With RPBE, we obtain for a regular Si-O bond near the interface of SiO2 on the polar faces of Al0.25Ga0.75N (1.6 Å into the amorphous SiO2 from interface 1, the metal face, (0001), of Al0.25Ga0.75N against SiO2, total charge 0, reaction: Si-O + HF → Si-F + H-O) (remark: one path at one site in one model; may include a change elsewhere in the stack; not checked against measurements) an IS energy referenced to the separated reactants, neutral site and gas-phase HF of 0.05 eV, a relative energy of the transition state (zero: separated neutral site and HF gas molecule) of 1.75 eV and a final-state energy relative to the isolated neutral site and gas-phase HF of -0.96 eV.